compound  symmetry  method  magnetization M [μ_B/atom]
AgMg2O6W  P21/c, No. 14  r2SCAN meta-GGA  0.0
AlNi12V3  P-6m2, No. 187  r2SCAN meta-GGA  0.1
CuNpO6Sr2  C2/m, No. 12  r²SCAN+U  0.0
FeCoGaGe  F-43m  r2SCAN meta-GGA  0.0
As5Ca12N2  C2/m, No. 12  r²SCAN+rVV10  0.2
CaCuO2  C2/m  r2SCAN meta-GGA  0.0
Fe4Rh2Pd3  P-3m1  r2SCAN meta-GGA  1.8
Br3F2Pu2  C2/m, No. 12  r²SCAN+U  1.6
Ni3Zn  Cmmm, No. 65  r2SCAN meta-GGA  0.3
C4H4MnN8O2  P21/c, No. 14  r²SCAN+rVV10  0.0
CuF6Na2Zn  P21/c, No. 14  r²SCAN+U  0.0
Ba2InSi  Amm2  r2SCAN meta-GGA  0.1
Al3C4U2  P63/mmc, No. 194  r2SCAN meta-GGA  0.0
Mn2Pd8Ta  C2/m, No. 12  r2SCAN meta-GGA  0.0
Np2PtRbS4  Cmcm, No. 63  r2SCAN meta-GGA  0.9
BiMn4Sb3  Pmm2, No. 25  r2SCAN meta-GGA  1.9